{"compound": "Cs2BaSn2S4", "space_group": "C2/m, monoclinic", "system": "neutral vacancy on the S sublattice (VS) (6-fold site), 27-atom cell, from the pure elements", "method": "r²SCAN", "formation energy [eV]": 2.35}
{"compound": "Na2GaBO4", "space_group": "I-4", "method": "MACE-MPA-0 (machine-learned potential)", "bulk modulus [GPa]": 93}
{"compound": "Ta3In(110)", "space_group": "P4/mmm, tetragonal", "system": "4.8 Å film", "method": "r²SCAN", "work function [eV]": 4.81}
{"compound": "ordered Cs0.5K0.5NaTe", "space_group": "C2/m, monoclinic", "system": "substitutional Hg on the Na site (HgNa), 1 in 8", "method": "vdW-DF2", "remark": "doubtful: the moment doesn't fit the electron count, so bands are partly filled on this k-mesh", "calculated widest gap near the Fermi level [eV]": 0.847, "calculated gap between filled and empty levels [eV]": 0.000}
{"compound": "In4PAsSb2", "space_group": "P3m1", "system": "Se substituting for As, 1 in 4", "method": "HSE", "calculated gap between filled and empty levels [eV]": 0.000}
{"compound": "V5GaGe2(101)", "space_group": "I4/mcm, tetragonal", "system": "4.3 Å film", "method": "HSE", "remark": "doubtful: it includes the strain energy of another functional's geometry", "surface energy [J/m²]": 1.97}
{"compound": "PdAg3(100)", "space_group": "Pmmn, orthorhombic", "system": "4.7 Å film", "method": "EAM (force field)", "surface energy [J/m²]": 1.02}
{"compound": "ordered PbSnSe0.5Te1.5", "space_group": "C2/m, monoclinic", "method": "optB86b-vdW", "remark": "doubtful: the gap is so narrow that the bands may be inverted", "hole mass (harmonic mean over directions) [m_e]": 0.075}
{"compound": "SrSnF6", "space_group": "Fm-3m", "system": "(001) surface, 13.1 Å film", "method": "SCAN+rVV10", "ionization potential [eV]": 9.40}
{"compound": "NbW3", "space_group": "Fm-3m, cubic", "system": "neutral Nb antisite on the W site (NbW) (next to 4 Nb and 4 W), 32-atom cell", "method": "r²SCAN", "density of states within about 0.4 eV of the Fermi level [states/eV per atom]": 0.411}
{"compound": "ZrP2O6F2", "system": "neutral P vacancy in a sheet, 33-atom cell", "method": "HISS", "remark": "doubtful", "electron affinity [eV]": 4.63}
{"compound": "TaMo3Se7Te", "space_group": "P1", "method": "optB88-vdW", "density of states within about 0.4 eV of the Fermi level [states/eV per atom]": 0.360}